Computed values

HSE06+SOC predicts that the Ga<sub>0.625</sub>Al<sub>0.375</sub>Sb–Ga<sub>0.875</sub>Al<sub>0.125</sub>Sb heterointerface, (001) orientation, at the in-plane lattice constant of InAs has a ΔE<sub>c</sub> (Ga0.875Al0.125Sb relative to Ga0.625Al0.375Sb) of -0.224 eV, a ΔE<sub>v</sub> (Ga0.625Al0.375Sb relative to Ga0.875Al0.125Sb) of -0.107 eV, a calculated bandgap of Ga0.625Al0.375Sb of 1.06 eV and a calculated bandgap of Ga0.875Al0.125Sb of 0.733 eV.
r²SCAN+rVV10 predicts that Cu (110)/Cu<sub>2</sub>ZnSiTe<sub>4</sub> (110) (remark: this method failed a lab check: work of separation) has an ideal work of separation (W<sub>sep</sub>) of 1.51 J/m².
r²SCAN+rVV10 with HSE06 band edges predicts that I4/mcm BaTe2(101) on P4/nmm BiOF(001) has a ΔE<sub>v</sub> (BaTe<sub>2</sub> relative to BiOF) of 3.17 eV and a ΔE<sub>c</sub> (BaTe<sub>2</sub> relative to BiOF) of 0.0500 eV.
r²SCAN+rVV10 gives CoPt (001)/cubic CdS (100) a shortest nearest-neighbour distance across the interface of 2.28 Å and an interface dipole of -1.87 eV.
r²SCAN gives GaAs (001) with a Ti<sub>2</sub>AlC overlayer an interface energy per unit area of -0.149 J/m².
HSE06+SOC gives GaSb/In0.4375Ga0.5625As0.5625Sb0.4375 on GaSb(001) a ΔE<sub>c</sub> (In<sub>0.4375</sub>Ga<sub>0.5625</sub>As<sub>0.5625</sub>Sb<sub>0.4375</sub> relative to GaSb) of -0.563 eV, a ΔE<sub>v</sub> (GaSb relative to In<sub>0.4375</sub>Ga<sub>0.5625</sub>As<sub>0.5625</sub>Sb<sub>0.4375</sub>) of 0.221 eV, a calculated bandgap of GaSb of 0.589 eV and a calculated bandgap of In<sub>0.4375</sub>Ga<sub>0.5625</sub>As<sub>0.5625</sub>Sb<sub>0.4375</sub> of 0.247 eV.
r²SCAN+rVV10 predicts that cadmium tin diphosphide chalcopyrite has a bulk modulus B of 68 GPa.
r²SCAN+rVV10 with HSE06 band edges gives a Co<sub>2</sub>Si (101) contact on MgMoO<sub>4</sub> (110) (remark: this method failed a lab check: a barrier's change between two metals on one substrate) an n-type SBH of 1.37 eV and a p-type SBH of 3.75 eV.
r²SCAN+rVV10 gives Mg (10-10)/La<sub>2</sub>Si<sub>2</sub>O<sub>7</sub> (001), coincidence cell 3 a shortest nearest-neighbour distance across the interface of 2.01 Å and an interface dipole of 1.05 eV.
r²SCAN+rVV10 with HSE06 band edges gives InSe on PbI2 (remark: this method failed a lab check: barrier for holes) a ΔE<sub>v</sub> (PbI<sub>2</sub> relative to InSe) of -0.338 eV.
r²SCAN+rVV10 gives Li<sub>2</sub>CN<sub>2</sub> (213)/trigonal La<sub>2</sub>O<sub>3</sub> (0001) an ideal work of separation (W<sub>sep</sub>) of 0.729 J/m², a shortest nearest-neighbour distance across the interface of 1.87 Å and an interface dipole of 0.379 eV.
r²SCAN+rVV10 predicts that P4/mbm Mo3B2(110) on Fm-3m Mg2Sn(111) has a shortest nearest-neighbour distance across the interface of 2.77 Å and an interface dipole of 1.82 eV.
r²SCAN+rVV10 with HSE06 band edges predicts that R-3m RbSmO2(0001) on P42/mnm SnO2(100) (remark: 4f levels left out) has a ΔE<sub>v</sub> (RbSmO<sub>2</sub> relative to SnO<sub>2</sub>) of 2.75 eV and a ΔE<sub>c</sub> (RbSmO<sub>2</sub> relative to SnO<sub>2</sub>) of 4.79 eV.
r²SCAN+rVV10 predicts that F-43m ZnTe(110) on P63/mmc MoTe2(0001) has an ideal work of separation (W<sub>sep</sub>) of 0.214 J/m², a shortest nearest-neighbour distance across the interface of 3.83 Å and an interface dipole of -0.0175 eV.
r²SCAN+rVV10 with HSE06 band edges gives an Au (110) contact on MgAl<sub>2</sub>O<sub>4</sub> (110) (remark: this method failed a lab check: a barrier's change between two metals on one substrate) an n-type SBH of 3.99 eV and a p-type SBH of 3.28 eV.
r²SCAN+rVV10 predicts that TiSb<sub>2</sub> (101)/BP (110) has a shortest nearest-neighbour distance across the interface of 2.39 Å and an interface dipole of -0.696 eV.